Ti4InSiN2 (P-6m2) was studied in DFT (PBEsol), where its density of states within about 0.2 eV of the Fermi level equals 0.517 states/eV per atom.

Within HSE06+BSE, keatite (silicon dioxide) (No. 96) (under uniaxial strain of +1.5% in the [001] direction) is found to have a binding energy of the lowest direct exciton of 1.280 eV and a refractive index at 589 nm with excitons of 1.551. When unstrained SiO2 (amorphous, fused quartz) is measured, the refractive index is 1.46 (visible). When unstrained SiO2 (α-quartz, P3121) is measured, the exciton binding energy is 0.6 eV (single crystal, approximate, absorption edge minus first exciton peak).